gaseous W(CO)5(NH3) (name: amminepentacarbonyltungsten) was studied in binary-encounter-Bethe (BEB) theory on G0W0 levels//ωB97X-D3(BJ) (remark: not checked against measurements), where its electron collisional ionisation rate coefficient in a Maxwellian plasma with kT_e = 2 eV equals 1.6e-15 m³/s, its electron collisional ionisation rate coefficient in a Maxwellian plasma with kT_e = 3 eV equals 8.3e-15 m³/s, its electron collisional ionisation rate coefficient in a Maxwellian plasma with kT_e = 5 eV equals 4e-14 m³/s and its electron collisional ionisation rate coefficient in a Maxwellian plasma with kT_e = 10 eV equals 1.8e-13 m³/s. Within binary-encounter-Bethe (BEB) theory on G0W0 levels//ωB97X-D3(BJ), gaseous AlH(nBu) (name: butylhydridoaluminium) (remark: not checked against measurements) is found to have an electron collisional ionisation rate coefficient in a Maxwellian plasma with kT_e = 2 eV of 8.7e-16 m³/s, an electron collisional ionisation rate coefficient in a Maxwellian plasma with kT_e = 3 eV of 5.2e-15 m³/s, an electron collisional ionisation rate coefficient in a Maxwellian plasma with kT_e = 5 eV of 2.8e-14 m³/s and an electron collisional ionisation rate coefficient in a Maxwellian plasma with kT_e = 10 eV of 1.3e-13 m³/s. gaseous AsCl2(NiPr2) (name: dichloro(diisopropylamino)arsine) was studied in binary-encounter-Bethe (BEB) theory on G0W0 levels//ωB97X-D3(BJ) (remark: not checked against measurements), where its electron collisional ionisation rate coefficient in a Maxwellian plasma with kT_e = 2 eV equals 7e-16 m³/s, its electron collisional ionisation rate coefficient in a Maxwellian plasma with kT_e = 3 eV equals 5.9e-15 m³/s, its electron collisional ionisation rate coefficient in a Maxwellian plasma with kT_e = 5 eV equals 4e-14 m³/s and its electron collisional ionisation rate coefficient in a Maxwellian plasma with kT_e = 10 eV equals 2.1e-13 m³/s. Within binary-encounter-Bethe (BEB) theory on G0W0 levels//ωB97X-D3(BJ), gaseous NbOBr (name: bromooxoniobium) (remark: not checked against measurements) is found to have an electron collisional ionisation rate coefficient in a Maxwellian plasma with kT_e = 2 eV of 6.8e-16 m³/s, an electron collisional ionisation rate coefficient in a Maxwellian plasma with kT_e = 3 eV of 4.4e-15 m³/s, an electron collisional ionisation rate coefficient in a Maxwellian plasma with kT_e = 5 eV of 2.3e-14 m³/s and an electron collisional ionisation rate coefficient in a Maxwellian plasma with kT_e = 10 eV of 9.9e-14 m³/s. gaseous Al(OiPr)3 (name: triisopropoxoaluminium) was studied in binary-encounter-Bethe (BEB) theory on G0W0 levels//ωB97X-D3(BJ) (remark: not checked against measurements), where its electron collisional ionisation rate coefficient in a Maxwellian plasma with kT_e = 2 eV equals 5.5e-16 m³/s, its electron collisional ionisation rate coefficient in a Maxwellian plasma with kT_e = 3 eV equals 5.3e-15 m³/s, its electron collisional ionisation rate coefficient in a Maxwellian plasma with kT_e = 5 eV equals 3.9e-14 m³/s and its electron collisional ionisation rate coefficient in a Maxwellian plasma with kT_e = 10 eV equals 2.2e-13 m³/s. gaseous nOctSH (name: 1-octanethiol) was studied in binary-encounter-Bethe (BEB) theory on G0W0 levels//ωB97X-D3(BJ) (remark: not checked against measurements), where its electron collisional ionisation rate coefficient in a Maxwellian plasma with kT_e = 2 eV equals 6e-16 m³/s, its electron collisional ionisation rate coefficient in a Maxwellian plasma with kT_e = 3 eV equals 5.2e-15 m³/s, its electron collisional ionisation rate coefficient in a Maxwellian plasma with kT_e = 5 eV equals 3.6e-14 m³/s and its electron collisional ionisation rate coefficient in a Maxwellian plasma with kT_e = 10 eV equals 1.9e-13 m³/s. gaseous Nb(OMe) (name: methoxoniobium) was studied in binary-encounter-Bethe (BEB) theory on G0W0 levels//ωB97X-D3(BJ) (remark: not checked against measurements), where its electron collisional ionisation rate coefficient in a Maxwellian plasma with kT_e = 2 eV equals 2e-15 m³/s, its electron collisional ionisation rate coefficient in a Maxwellian plasma with kT_e = 3 eV equals 8.7e-15 m³/s, its electron collisional ionisation rate coefficient in a Maxwellian plasma with kT_e = 5 eV equals 3.4e-14 m³/s and its electron collisional ionisation rate coefficient in a Maxwellian plasma with kT_e = 10 eV equals 1.2e-13 m³/s. Within binary-encounter-Bethe (BEB) theory on G0W0 levels//ωB97X-D3(BJ), gaseous GaMe2(O2CH) (name: (formato)dimethylgallium) (remark: not checked against measurements) is found to have an electron collisional ionisation rate coefficient in a Maxwellian plasma with kT_e = 2 eV of 2.2e-16 m³/s, an electron collisional ionisation rate coefficient in a Maxwellian plasma with kT_e = 3 eV of 2.1e-15 m³/s, an electron collisional ionisation rate coefficient in a Maxwellian plasma with kT_e = 5 eV of 1.6e-14 m³/s and an electron collisional ionisation rate coefficient in a Maxwellian plasma with kT_e = 10 eV of 8.9e-14 m³/s.